Simulation summary

cubic AlGa₇As₈ (space group F4̄3m, cubic), Rh incorporated on the Ga sublattice, chemically ordered alloy, 4a site, 4 As neighbors, mean bond length 2.46 Å by DD-RSH-CAM -> lower end of the stable charge-state range -2 e
gaseous SnMeI2, name: diiodo(methyl)tin by binary-encounter-Bethe (BEB) theory on G0W0 levels//ωB97X-D3(BJ) (remark: not checked against measurements) -> total ionization cross section at an incident electron energy of 70 eV 18.6 Å², total ionization cross section at an incident electron energy of 100 eV 16.9 Å², total ionization cross section at an incident electron energy of 200 eV 12.2 Å², total ionization cross section at an incident electron energy of 500 eV 6.66 Å², total ionization cross section at an incident electron energy of 1000 eV 3.91 Å²
hexagonal TaSi₂ (space group P6₂22, hexagonal), unsupported (101̄0) film with a thickness of 0.37 nm, made, atomic layers: 5, termination: Si on both faces, as-cut spacing to next Si layer: 0.66 Å, temperature: 300 K, transport direction: [12̄10] by RPBE on rescaled r2SCAN geometries (remark: not checked against measurements) -> ballistic-limit G/W (chemical potential shift Δμ = -0.2 eV) 3.19 G₀/nm, ballistic-limit G/W (chemical potential shift Δμ = -0.1 eV) 3.08 G₀/nm, ballistic-limit G/W (chemical potential shift Δμ = +0.1 eV) 2.85 G₀/nm, ballistic-limit G/W (chemical potential shift Δμ = +0.2 eV) 2.61 G₀/nm
reaction ZrBr4* + Si* → ZrBr3* + SiBr* on Si-terminated ZrSi2(021) (axes c < a < b) by optB88-vdW//rev-vdW-DF2 (remark: the same calculation in rev-vdW-DF2 missed its lab check; the saddle has no imaginary mode on a rigid slab) -> activation barrier with respect to the separately adsorbed reactants 0.31 eV
beta-Si₃N₄ (space group P6₃/m, hexagonal), pair made of an O interstitial defect and Hf incorporated on the Si sublattice, charge -1, spin 1/2, about C1 symmetry, nucleus: Hf with 4 N at 1.99 to 2.08 Å and 1 O at 2.04 Å, part of the defect, 2.04 Å from the atom with the most spin by PBEsol on HSE06 geometries (remark: this charge is never the stable one; the isotropic part lacks core polarization) -> A_iso(¹⁷⁷Hf) -19.8 MHz, ¹⁷⁷Hf dipolar HFC A_dip (A∥ = A_iso + 2A_dip) 1.97 MHz
amorphous In-Ga-Zn-O (In:Ga:Zn = 4:1:1), O atom (bonded to 1 In, 1 Ga and 1 Zn; 3.74 Å from the defect) at an O vacancy with one H 3.2 Å away (charge -1; as H on metal; the missing O was bonded to 2 In, 1 Ga and 1 Zn; the metals nearest to the vacant site are Ga at 1.5 Å, In at 1.9 Å, In at 2.1 Å, Ga at 3.7 Å and In at 3.8 Å) by r2SCAN (remark: such values missed their lab check; a learned potential made the glass; it may ionize in a larger cell; metals trap two of the electrons, and in HSE06 such forms are almost never as stable as charge +1; includes a lasting rearrangement of the glass) -> oxygen-17 quadrupolar coupling C_Q 3.33 MHz, EFG tensor asymmetry 0.39
ZrHfO₄ (space group Pc, monoclinic), Rh incorporated on the Hf sublattice, polar orthorhombic phase, Hf and Zr in alternate (001) planes, charge -2, spin 1/2, about C1 symmetry, nucleus: Zr with 7 O at 1.96 to 2.29 Å, 3.49 Å from the atom with the most spin by PBEsol on HSE06 geometries (remark: hardly checked against measurements for such a metal; the isotropic part lacks core polarization) -> axial hyperfine parameter b of ⁹¹Zr (defined by A∥ = a + 2b) -0.74 MHz
GeH₃I + HI → GeH₂I₂ + H₂ (gas-phase protonolysis) by r2SCAN-D4//ωB97X-D3(BJ) -> enthalpy of reaction at 298 K -67.0 kJ/mol